Simulation summary

## Rh [Fm-3m], randomly placed interstitial N atoms, 5.8 per 100 lattice sites, atoms at rest, averaged over directions
LDA + Kubo-Greenwood on PBEsol geometries results
remark: not checked against measurements
residual resistivity: 12.5 μΩ cm
residual resistivity per defect concentration: 2.2 μΩ cm per % of sites

## Al$_{3}$Pd$_{2}$ [P-3m1], randomly distributed Pd vacancies, 6.0 per 100 lattice sites, or 15% of the Pd sites, atoms at rest, averaged over directions
LDA + Kubo-Greenwood on PBEsol geometries results
remark: not checked against measurements; over 15% unsure, as the sampled cells differ
residual resistivity: 26.3 μΩ cm
residual resistivity per defect concentration: 4.4 μΩ cm per % of sites

## W$_{2}$N [I4$_{1}$/amd], O randomly substituted for N, 12.0 per 100 lattice sites, or 36% of the N sites, atoms at rest, averaged over directions
r2SCAN + Kubo-Greenwood on PBEsol geometries results
remark: not checked against measurements
residual resistivity: 42.3 μΩ cm
residual resistivity per defect concentration: 3.5 μΩ cm per % of sites

## ZrAl$_{3}$ [Pm-3m], Zr randomly substituted for Al, 5.8 per 100 lattice sites, or 8% of the Al sites, atoms at rest, averaged over directions
LDA + Kubo-Greenwood on PBEsol geometries results
remark: not checked against measurements
residual resistivity: 100 μΩ cm
residual resistivity per defect concentration: 17 μΩ cm per % of sites

## amorphous Ru2Si, melt-quenched, atoms at rest
r2SCAN + Kubo-Greenwood on PBEsol geometries results
remark: this method missed its lab check on glasses; a learned potential made the glass
residual resistivity: 181 μΩ cm

## PtSi [Pnma], randomly placed Pt vacancies, 6.0 per 100 lattice sites, or 12% of the Pt sites, atoms at rest, averaged over directions
PBEsol + Kubo-Greenwood results
remark: not checked against measurements; the perfect host distorts too; part may come from the host's own distortion
residual resistivity: 139 μΩ cm
residual resistivity per defect concentration: 23 μΩ cm per % of sites

## a-Ir$_{65}$Si$_{35}$, melt-quenched, atoms at rest
PBEsol + Kubo-Greenwood results
remark: the same calculation in r2SCAN missed its lab check on glasses; not fully relaxed; a learned potential made the glass
residual resistivity: 206 μΩ cm

## AlSc [Pm-3m], antisite mixing between the sublattices, long-range order parameter 0.75, where 1 is ordered and 0 random, atoms at rest, averaged over directions
LDA + Kubo-Greenwood on PBEsol geometries results
remark: not checked against measurements; run without spin, though such a defect may be magnetic
residual resistivity: 156 μΩ cm

## a-TiN, melt-quenched, atoms at rest
LDA + Kubo-Greenwood on PBEsol geometries results
remark: the same calculation in r2SCAN missed its lab check on glasses; one sample is partly crystalline; a learned potential made the glass
residual resistivity: 238 μΩ cm

## RuSi [Pm-3m], Ru randomly substituted for Si, 2.8 per 100 lattice sites, or 6% of the Si sites, atoms at rest, averaged over directions
r2SCAN + Kubo-Greenwood on PBEsol geometries results
remark: not checked against measurements; over 15% unsure, as the sampled cells differ
residual resistivity: 83.0 μΩ cm
residual resistivity per defect concentration: 29 μΩ cm per % of sites

## Ir [Fm-3m], randomly placed Al atoms on Ir sites, 2.9 per 100 lattice sites, atoms at rest, averaged over directions
PBEsol + Kubo-Greenwood results
remark: not checked against measurements; spin-orbit coupling, which is left out, would probably raise it
residual resistivity: 11.2 μΩ cm
residual resistivity per defect concentration: 3.9 μΩ cm per % of sites

## CoSi$_{2}$ [Fm-3m], randomly distributed Co vacancies, 12.1 per 100 lattice sites, or 36% of the Co sites, atoms at rest, averaged over directions
PBEsol + Kubo-Greenwood results
remark: not checked against measurements
residual resistivity: 98.3 μΩ cm
residual resistivity per defect concentration: 8.1 μΩ cm per % of sites

## a-Ti$_{54}$C$_{36}$N$_{10}$, melt-quenched, atoms at rest
LDA + Kubo-Greenwood on PBEsol geometries results
remark: the same calculation in r2SCAN missed its lab check on glasses; some light atoms bonded to each other; a learned potential made the glass
residual resistivity: 233 μΩ cm

## Ta [Im-3m], randomly placed P atoms on Ta sites, 12.0 per 100 lattice sites, atoms at rest, averaged over directions
PBEsol + Kubo-Greenwood results
remark: not checked against measurements; the lattice partly rebuilt itself on relaxing
residual resistivity: 90.0 μΩ cm
residual resistivity per defect concentration: 7.5 μΩ cm per % of sites

## W [Im-3m], randomly placed interstitial H atoms, 12.0 per 100 lattice sites, atoms at rest, averaged over directions
PBEsol + Kubo-Greenwood results
remark: not checked against measurements
residual resistivity: 8.6 μΩ cm
residual resistivity per defect concentration: 0.72 μΩ cm per % of sites

## NbAl$_{3}$ [I4/mmm], Al randomly substituted for Nb, D022 structure, 12.0 per 100 lattice sites, or 48% of the Nb sites, atoms at rest, averaged over directions
LDA + Kubo-Greenwood on PBEsol geometries results
remark: not checked against measurements; unreliable and perhaps mostly an artifact, as the method gives even the perfect crystal a sizable resistivity; the host has few or slow carriers, so it may be off severalfold; a cell changed shape, which a film might not allow
residual resistivity: 116 μΩ cm
residual resistivity per defect concentration: 9.7 μΩ cm per % of sites

## LuAl$_{2}$ [Fd-3m], Al randomly substituted for Lu, 5.9 per 100 lattice sites, or 18% of the Lu sites, atoms at rest, averaged over directions
LDA + Kubo-Greenwood on PBEsol geometries results
remark: not checked against measurements
residual resistivity: 69.1 μΩ cm
residual resistivity per defect concentration: 12 μΩ cm per % of sites

## Ta$_{2}$N [P-3m1], S randomly substituted for N, 3.0 per 100 lattice sites, or 9% of the N sites, atoms at rest, averaged over directions
r2SCAN + Kubo-Greenwood on PBEsol geometries results
remark: not checked against measurements; over 15% unsure, as the sampled cells differ
residual resistivity: 24.4 μΩ cm
residual resistivity per defect concentration: 8.1 μΩ cm per % of sites

## Al$_{2}$Au [Fm-3m], randomly distributed Al vacancies, 5.8 per 100 lattice sites, or 9% of the Al sites, atoms at rest, averaged over directions
LDA + Kubo-Greenwood on PBEsol geometries results
remark: not checked against measurements; spin-orbit coupling, which is left out, would probably raise it
residual resistivity: 37.6 μΩ cm
residual resistivity per defect concentration: 6.5 μΩ cm per % of sites

## amorphous HfSi2, melt-quenched, atoms at rest
r2SCAN + Kubo-Greenwood on PBEsol geometries results
remark: this method missed its lab check on glasses; such Si-rich glasses come out far too low; a learned potential made the glass
residual resistivity: 163 μΩ cm

## Ni2Si [Pnma], randomly placed Si vacancies, 12.0 per 100 lattice sites, or 36% of the Si sites, atoms at rest, averaged over directions
r2SCAN + Kubo-Greenwood on PBEsol geometries results
remark: not checked against measurements; the lattice partly rebuilt itself on relaxing; not fully relaxed
residual resistivity: 105 μΩ cm
residual resistivity per defect concentration: 8.8 μΩ cm per % of sites

## TiSi$_{2}$ [Fddd], B randomly substituted for Si, 2.9 per 100 lattice sites, or 4% of the Si sites, atoms at rest, averaged over directions
LDA + Kubo-Greenwood on PBEsol geometries results
remark: not checked against measurements; over 15% unsure, as the sampled cells differ; the extrapolation to zero broadening is over 20% unsure; may be somewhat high, as the method gives the perfect crystal a resistivity too
residual resistivity: 8.5 μΩ cm
residual resistivity per defect concentration: 3.0 μΩ cm per % of sites

## FeSi$_{2}$ [P4/mmm], randomly distributed Fe vacancies, 6.2 per 100 lattice sites, or 19% of the Fe sites, atoms at rest, averaged over directions
r2SCAN + Kubo-Greenwood on PBEsol geometries results
remark: not checked against measurements; the host has few or slow carriers, so it may be off severalfold
residual resistivity: 228 μΩ cm
residual resistivity per defect concentration: 36 μΩ cm per % of sites

## Al3V [I4/mmm], antisite disorder, D022 structure, long-range order parameter 0.75, where 1 is ordered and 0 random, atoms at rest, averaged over directions
PBEsol + Kubo-Greenwood results
remark: not checked against measurements; unreliable and perhaps mostly an artifact, as the method gives even the perfect crystal a sizable resistivity; the host has few or slow carriers, so it may be off severalfold; run without spin, though such a defect may be magnetic
residual resistivity: 250 μΩ cm

## NiSi2 [Fm-3m], randomly placed interstitial N atoms, 2.9 per 100 lattice sites, atoms at rest, averaged over directions
r2SCAN + Kubo-Greenwood on PBEsol geometries results
remark: not checked against measurements
residual resistivity: 54.8 μΩ cm
residual resistivity per defect concentration: 19 μΩ cm per % of sites

## HfN [Fm-3m], O randomly substituted for N, 12.0 per 100 lattice sites, or 24% of the N sites, atoms at rest, averaged over directions
LDA + Kubo-Greenwood on PBEsol geometries results
remark: not checked against measurements
residual resistivity: 22.8 μΩ cm
residual resistivity per defect concentration: 1.9 μΩ cm per % of sites

## TaSi$_{2}$ [P6$_{2}$22], randomly distributed Ta vacancies, 12.2 per 100 lattice sites, or 37% of the Ta sites, atoms at rest, averaged over directions
PBEsol + Kubo-Greenwood results
remark: not checked against measurements
residual resistivity: 180 μΩ cm
residual resistivity per defect concentration: 15 μΩ cm per % of sites

## Ti [P63/mmc], randomly placed P atoms on Ti sites, 3.1 per 100 lattice sites, atoms at rest, averaged over directions
r2SCAN + Kubo-Greenwood on PBEsol geometries results
remark: not checked against measurements
residual resistivity: 76.8 μΩ cm
residual resistivity per defect concentration: 25 μΩ cm per % of sites

## TaC [Fm-3m], B randomly substituted for C, 12.0 per 100 lattice sites, or 24% of the C sites, atoms at rest, averaged over directions
LDA + Kubo-Greenwood on PBEsol geometries results
remark: not checked against measurements
residual resistivity: 9.2 μΩ cm
residual resistivity per defect concentration: 0.77 μΩ cm per % of sites

## V$_{3}$Si [Pm-3n], randomly distributed V vacancies, 6.2 per 100 lattice sites, or 8% of the V sites, atoms at rest, averaged over directions
PBEsol + Kubo-Greenwood results
remark: not checked against measurements
residual resistivity: 106 μΩ cm
residual resistivity per defect concentration: 17 μΩ cm per % of sites

## CaSi [Cmcm], randomly distributed Ca vacancies, 6.2 per 100 lattice sites, or 12% of the Ca sites, atoms at rest, averaged over directions
LDA + Kubo-Greenwood on PBEsol geometries results
remark: not checked against measurements; the host has few or slow carriers, so it may be off severalfold
residual resistivity: 178 μΩ cm
residual resistivity per defect concentration: 28 μΩ cm per % of sites

## Al$_{2}$Cu [I4/mcm], carbon atoms inserted at random interstitial positions, 11.9 per 100 lattice sites, atoms at rest, averaged over directions
PBEsol + Kubo-Greenwood results
remark: not checked against measurements
residual resistivity: 104 μΩ cm
residual resistivity per defect concentration: 8.7 μΩ cm per % of sites